Crystal	Symmetry	System	Method	Result
monoclinic barium orthosilicate	P2_1/m, #11	(100) in-plane biaxial strain of -3.6%	hybrid DFT (HSE06)	calculated band-gap energy 6.22 eV
NbWTe4	-	two-dimensional crystal, uniaxially strained in-plane by +0.5%, normal to a shortest lattice vector	PET-OMAD-S (machine-learned potential)	energy relative to the unstrained structure 0.175 meV per atom; uniaxial stress as force per unit width (positive for tension) 0.301 N/m